Task: estimate the DFT (LDA) result for SrAl4 in I4/mmm.
Answer: lowest optical phonon frequency at Γ (imaginary shown as negative) 60.34 cm^-1

Q: What does DFT (LDA) give for orthorhombic Ru2NiSi6 in Immm?
A: The mean atomic volume is 13.8 A^3/atom.

Task: estimate the WC result for trigonal WTiAl10 in P312.
Answer: computed energy band gap 0.00 eV

Q: What does DFT-PBEsol give for monoclinic Zr4TiN5 in C2/m (remark: doubtful: it includes the strain energy of another functional's geometry)?
A: The E_form is -2.15 eV atom⁻¹.

Task: estimate the DFT-PBEsol result for rhombohedral Ge3Si3N8 in R3 (with the lattice vectors of Zr3Si3N8).
Answer: lowest optical phonon frequency at Γ (imaginary shown as negative) 149.3 cm^-1

Q: What does GLLB-SC give for rhombohedral GaAlO3 in R3c (+0.8% (0001) biaxial strain) (remark: doubtful)?
A: The directional harmonic mean hole mass ⟨1/m_h*⟩⁻¹ is 1.950 m0.

Q: What does DFT (LDA) give for B32 LiCd (remark: without LO-TO splitting)?
A: The maximum zone-center phonon frequency (no LO-TO splitting) is 374 cm^-1.

Task: estimate the PW91 result for AlC in P63/mmc.
Answer: density of electronic states g(E) within roughly 0.2 eV on either side of the Fermi level 0.489 states/eV per atom and ⟨v_F⟩ 4.812 10⁵ m/s